First-principles data

Formula & Space group & Case & Theory & Electron effective mass m* [m₀] & observed \\
\hline
In$_{2}$GaAlN$_{4}$ & Pm, no. 6 & +2% strain along [010], no Poisson relaxation & GLLB-SC & 0.14 & - \\
M'-YTaO4 & P2/c & - & PBE & 1.72 & - \\
InGa$_{2}$AlO$_{6}$ & R3, no. 146 & under uniaxial strain of -1.5% in the [1$\bar{1}$00] direction & LDA & 0.27 & - \\
ZrSi$_{2}$O$_{6}$ & C222, no. 21 & biaxially strained by -4.5% in the (100) plane, cell otherwise fixed & LDA & 0.65 & - \\
alpha-NaAlO$_{2}$ & - & biaxially strained by +2.4% in the (0001) plane, cell otherwise fixed & PBE & 0.37 & - \\
orthorhombic tridymite (SiO$_{2}$) & C222$_{1}$, no. 20 & under uniaxial strain of +4.5% in the [010] direction & revPBE & 0.56 & SiO2 (amorphous): electron mass = 0.5 m_e (film, tunnelling effective mass, thermally grown thin oxide, Fowler-Nordheim tunnelling) \\
t-ZrO$_{2}$ & - & at 5 gigapascals & r2SCAN & 0.81 & - \\
Ga$_{5}$AlN$_{6}$ & P31m, no. 157 & under uniaxial strain of -1% in the [11$\bar{2}$0] direction & LDA & 0.19 & - \\
BaCaTi$_{2}$O$_{6}$ & P4/mmm, no. 123 & +3% isotropic strain within the (110) plane & PBE & 0.61 & - \\
HfSnS4 & P-3m1 & - & PBE+D3(BJ) & 0.45 & - \\
SnHfO4 & P-421m & +3% uniaxial strain along [110] & r2SCAN+rVV10 & 0.40 & - \\
TiSiO$_{4}$ & Pnc2, no. 30 & - & LDA & 2.22 & - \\